Simulation summary

| crystal | symmetry | experimental value | theory | remark | calculated band gap [eV] |
|---|---|---|---|---|---|
| thallium samarium telluride TlSmTe₂ | R3̄m, #166 | - | GW (G0W0 from r2SCAN) | 4f levels left out | 1.43 |
| manganese iron oxide Mn₂FeO₅ | Cmcm, #63 | - | hybrid DFT (HSE06) | - | 0.00 |
| CdSbI | P21/m | - | hybrid DFT (HSE06) | - | 0.97 |
| PbCl2-type thorium(IV) sulfide | Pnma, #62 | - | hybrid DFT (HSE06) | - | 1.84 |
| LaZnPO | R3̄m, #166 | LaZnPO (P4/nmm): band gap = 1.5 eV (approximate) | hybrid DFT (HSE06) | - | 1.95 |
| strontium hafnium sulfide Sr₂HfS₄ | Pbam, #55 | - | hybrid DFT (HSE06) | - | 2.39 |
| Cu₃V(PO₄)₄ | Pm, #6 | - | DFT (r2SCAN) | - | 0.00 |
| magnesium zirconium titanium carbide MgZrTi₂C | P4/mmm, #123 | - | DFT (r2SCAN) | - | 0.00 |
| AgCd₂GaSe₂S₂ | Cm, #8 | - | GW (G0W0 from r2SCAN) | - | 1.15 |
| sodium nickel rhodium chloride NaNiRhCl₆ | P3̄1c, #163 | - | hybrid DFT (HSE06) | - | 3.49 |
| K2CuHCl6 | P21/c | - | hybrid DFT (HSE06) | - | 1.96 |
| K3AsSe4 | Pnma | - | hybrid DFT (HSE06) | - | 2.23 |
| Bi4V2O11 | Cm | - | hybrid DFT (HSE06) | - | 3.69 |
| Cs₂TiGe₃O₉ | P6₃/m, #176 | - | hybrid DFT (HSE06) | - | 4.93 |
| α-lithium uranyl phosphate | P1̄, #2 | - | hybrid DFT (HSE06) | - | 4.33 |
| C₁₅H₁₅O₂RuS | P1̄, #2 | - | hybrid DFT (HSE06) | - | 3.18 |
| strontium manganese platinum germanide Sr₂MnPt₃Ge₄ | P4̄m2, #115 | - | DFT (r2SCAN) | - | 0.00 |
| W₂MoTe₂Se₂S₂ | P3m1, #156 | - | hybrid DFT (HSE06) | - | 0.17 |
| La₂Ir intermetallic | Cmc2₁, #36 | - | DFT (r2SCAN) | - | 0.00 |
| LaCoPN | P4/nmm | - | hybrid DFT (HSE06) | - | 0.00 |
| Tl2(SH)Cl | P21/m | - | hybrid DFT (HSE06) | - | 2.43 |
| RbNaTiO3 | C2/c | - | GW (G0W0 from r2SCAN) | - | 6.31 |
| potassium platinum oxide KPtO₃ | R3̄, #148 | - | hybrid DFT (HSE06) | - | 0.00 |
| bismuth nickel niobium oxide BiNiNbO₅ | P1̄, #2 | - | hybrid DFT (HSE06) | - | 4.35 |
| KGaW2O8 | P-3m1 | - | hybrid DFT (HSE06) | - | 6.29 |
| rubidium titanium fluoride Rb₂TiF₈ | C2/m, #12 | - | hybrid DFT (HSE06) | - | 5.49 |
| potassium promethium dysprosium telluride K₃Pm₂DyTe₆ | C2/m, #12 | - | hybrid DFT (HSE06) | 4f levels left out | 1.87 |
| cesium niobium fluoride Cs₂NbF₇ | C2/c, #15 | - | hybrid DFT (HSE06) | - | 6.72 |
| CeUH₂Cl₄ | P6̄m2, #187 | - | hybrid DFT (HSE06) | - | 2.55 |
| Ca₃Cu₂O₄I₂ | I4/mmm, #139 | - | hybrid DFT (HSE06) | - | 2.18 |
| BaSr(O2)2 | C2/m | - | GW (G0W0 from r2SCAN) | - | 5.78 |
| sodium molybdenum oxide Na₄MoO₅ | I4, #79 | - | hybrid DFT (HSE06) | - | 4.41 |